Calculated properties

r2SCAN+rVV10 gives single V atom on unsupported 1H-phase MoS2 monolayer with a pore left by removing one Mo and its full shell of six S (relaxed adsorption geometry) (remark: this method missed its lab check) a distance from the sheet's mid-plane of 0.00 Å.
CCSD(T)//ωB97X-D3(BJ) predicts that the SnF⁺ + Br + 2e⁻ channel in electron ionization of gaseous SnFBr (remark: not checked against measurements) has a thermochemical threshold Eth(0 K) of 10.68 eV.
r2SCAN + Boltzmann transport predicts that Os2Al3-type Ru2Al3(110) with one adsorbed H atom per cell (155 Å² surface cell) (remark: this method missed its lab check on pure metals) has a fraction of drift momentum lost in surface scattering, 1 - p (0 if specular) of 0.560, a surface-scattering contribution to the resistivity–thickness product per surface, thick-film limit, averaged over current directions of 28.55 μΩ cm nm, an excess resistivity × film thickness per surface, thick-film limit, for current flow along [1-10] of 19.68 μΩ cm nm, an excess resistivity × film thickness per surface, thick-film limit, for current flow along [001] of 37.41 μΩ cm nm, a diffuse electron scattering cross section per defect of 22.0 Å² and a resistivity-thickness product increment from surface defects, per unit areal density (1 nm⁻²), referenced to the clean surface of 11.22 μΩ cm nm.
ωB97M-V//ωB97X-D3(BJ) predicts that gaseous RhI(CO)2⁺ (cation of: dicarbonyliodorhodium) has a multiplicity of the most stable spin state of 2.